Simulation summary

According to hybrid DFT (HSE06), PbLuCuSe3 [Cmcm] has a calculated smallest direct band-gap energy Eg,dir of 2.15 eV, a crystallographic density Dx of 7.97 g cm⁻³ and a ΔE vs. competing phases of 1 meV atom⁻¹. In experiments on PbLuCuSe3 (orthorhombic), the density is 8.09 g/cm³ (calculated from X-ray cell).
According to hybrid DFT (HSE06), Si2Cl3F [#8] has a calculated smallest direct band-gap energy Eg,dir of 2.94 eV.
According to hybrid DFT (HSE06), CsAlSiS4 [C2] has a calculated smallest direct band-gap energy Eg,dir of 4.91 eV.
According to hybrid DFT (HSE06), NaAuF4 [P4/mbm] has a calculated smallest direct band-gap energy Eg,dir of 4.20 eV.
At the hybrid DFT (HSE06) level, BiZnAsBr2 [#6] shows a calculated smallest direct band-gap energy Eg,dir of 1.31 eV.
According to HSE06+D3, BaSbI [#11] has a calculated smallest direct band-gap energy Eg,dir of 0.36 eV and a crystallographic density Dx of 5.95 g cm⁻³.
According to hybrid DFT (HSE06), LiMg3SiAs [Pmm2] has a calculated smallest direct band-gap energy Eg,dir of 0.89 eV, a crystallographic density Dx of 2.46 g cm⁻³ and a ΔE vs. competing phases of 41 meV atom⁻¹.
At the HSE06+D3 level, rock-salt CdS shows a calculated smallest direct band-gap energy Eg,dir of 3.11 eV, a crystallographic density Dx of 6.17 g cm⁻³ and a ΔE vs. competing phases of 42 meV atom⁻¹. When CdS (P63mc) is measured, the band gap is 2.4 eV (bulk) and the density is 4.9 g/cm³.